| Crystal | Space group | Case | Functional | Remark | Result |
|---|---|---|---|---|---|
| BSe | Fmm2 | sheet, 2 layers | v2-sregTM | doubtful: the result may owe much to the strain of another method's geometry | hole effective mass (harmonic mean over directions) 7.020 mₑ |
| monoclinic Ti2Pt6Cu3Ag | Cm, no. 8 | - | PET-OMAD-S (machine-learned potential) | - | G_VRH 82.09 GPa; Hill Young's modulus EH 217.3 GPa; maximum zone-centre vibrational frequency of the computational cell 246.5 1/cm; formation energy referenced to the Cmmm phases of TiPt3Ag2 and TiPt3Cu2 13.48 meV/atom; ν_VRH 0.323; polycrystalline longitudinal sound velocity 4.534 km s⁻¹ |
| PtAg3 | - | (11-20)-cut slab, about 8 Å thick ({110} on the underlying cubic axes) | PBEsol | doubtful | N(E) within ~0.2 eV of EF 0.411 states/eV per atom |
| monoclinic In6NP3As2 | Pm, no. 6 | Sn_In defect (site 2 of 6), 1 in 12 | SCAN+rVV10 | doubtful: it includes the strain energy of another functional's geometry | substitution energy E_sub 0.55 eV |
| orthorhombic Ca5Mg3C16 | Fmmm, no. 69 | - | r2SCAN | - | hole effective mass (harmonic mean over directions) 1.543 mₑ |
| tetragonal Hf3TiN4 | P4/mmm, no. 123 | neutral Ti_Hf defect (site 2 of 2), 32-atom cell | PBEsol | - | N(E) within ~0.4 eV of EF 0.379 states/eV per atom |
| Ti4C3Bi | R-3m | (11-20) surface, 6.3 Å film | r2SCAN+SOC | - | surface energy 2.26 J m⁻² |
| Mg3Al2Si3O12 | Ia-3d | neutral O vacancy, 80-atom cell | r2SCAN | - | largest displacement of a host atom 0.219 Å |
| PtPdZn4 | - | (100)-cut slab, about 8 Å thick (on the ordered crystal's own axes), with Mg for the outermost Zn | r2SCAN | - | workfunction 3.08 eV |
| MnPt4Fe5 | P4/m | - | N12 | doubtful: it includes the strain energy of another functional's geometry | E_form -0.09 eV atom⁻¹ |
| tetragonal K3InBr4 | I4/mmm, no. 139 | - | MACE-MPA-0 (machine-learned potential) | - | V/N 37.9 Å³ per atom |
| orthorhombic WMoS2Te2 | Pmm2, no. 25 | Sc_Mo defect (10-fold site), 1 in 4 | rev-vdW-DF2 | - | calculated E_LUMO − E_HOMO 0.000 eV |
| orthorhombic Fe3Co7Pd2 | Pmmm, no. 47 | neutral H_i defect, 36-atom cell | r2SCAN+rVV10 | - | N(E) within ~0.4 eV of EF 0.718 states/eV per atom; spin polarisation near the Fermi level -63.99 %; total magnetic moment per cell 65.97 μB; highest spin moment of any atom 3.091 μB |
| Li3N | P6/mmm | C substituting for N, 1 in 8 | PBEsol | - | total magnetic moment per cell 0.977 μB; highest spin moment of any atom 0.400 μB |
| rhombohedral Zr2VCo3 | R-3m, no. 166 | - | r2SCAN | - | V/N 14.1 Å³ per atom |
| trigonal HfSn3SSe7 | P3m1, no. 156 | Sb_Se defect (site 4 of 7), 1 in 21 | HSE06+D3(BJ) | doubtful: a missing or small moment may come from starting with too little spin, or none | calculated maximum gap around the Fermi energy 0.308 eV; calculated E_LUMO − E_HOMO 0.000 eV; total magnetic moment per cell 0.000 μB; highest spin moment of any atom 0.000 μB |